Calculated properties

At the r2SCAN+rVV10 level, single-layer SnS-type SnSiSe₂ with upper Si/Se and lower Sn/Se atoms (uniform P reversal with clamped lattice, s the all-atom path length) (remark: not checked against measurements; the gap closes away from the polar form, so it's sensitive to the k-mesh) shows a total energy at path coordinate s = 2.36 Å referenced to the starting point of 620.1 meV per 4-atom cell, a total energy at path coordinate s = 2.85 Å referenced to the starting point of 173.0 meV per 4-atom cell and a total energy at path coordinate s = 3.16 Å referenced to the starting point of 0.0 meV per 4-atom cell.